Computed values

Compound, System, Theory, Remark, Result
reorganized amorphous Si3N4 network with fluorine and NH present, "one impact of a neutral 35 eV Ar atom, perpendicular incidence, impact site 0.1 Å from the centre of the largest hollow among the top atoms, path missing H (1.7 Å below the top) by 0.24 Å and N (2.5 Å below the top) by 0.37 Å, slab temperature 0 K, depth origin at the host's highest atom, increasing downward", r2SCAN molecular dynamics, "one trajectory, not a mean; a learned potential made the glass", kinetic energy of the target slab 32.4 fs into the simulation 13.92 eV; kinetic energy of the target slab 44.7 fs into the simulation 10.37 eV; kinetic energy of the target slab 80.7 fs into the simulation 9.64 eV; kinetic energy of the target slab 142.8 fs into the simulation 6.81 eV; kinetic energy of the target slab 193.9 fs into the simulation 6.23 eV; kinetic energy of the target slab 227.1 fs into the simulation 5.54 eV
free monolayer of h-BN, "one impact of a neutral 35 eV Ar atom, incident along the normal, on a line that passes 0.71 Å from B at the top and 0.73 Å from N at the top, slab at 0 K, depths below the host's highest atom, negative above it", r2SCAN molecular dynamics, "one trajectory, not a mean", kinetic energy of the target slab 64.5 fs into the simulation 15.50 eV; kinetic energy of the target slab 105 fs into the simulation 16.00 eV; kinetic energy of the target slab 141.1 fs into the simulation 19.47 eV; kinetic energy of the target slab 176 fs into the simulation 15.66 eV; kinetic energy of the target slab 208 fs into the simulation 13.10 eV; kinetic energy of the target slab 249.4 fs into the simulation 14.36 eV
"Si(100)(2×1)-Cl, one Cl per dimer atom, with F substituted for Cl at 3.4 nm⁻²", "one impact of a neutral 25 eV Ar atom, impinging normally, impact parameters 1.55 Å (F, 1.5 Å above the top) and 1.89 Å (Si, at the top), slab 0 K, depth below the host's uppermost atom, negative if above", r2SCAN molecular dynamics, "one trajectory, not a mean", kinetic energy of the target slab 1.2 fs into the simulation 0.00 eV; kinetic energy of the target slab 7.1 fs into the simulation 0.00 eV; kinetic energy of the target slab 13 fs into the simulation 0.01 eV; kinetic energy of the target slab 19 fs into the simulation 0.20 eV; kinetic energy of the target slab 25.2 fs into the simulation 1.63 eV; kinetic energy of the target slab 31.8 fs into the simulation 3.63 eV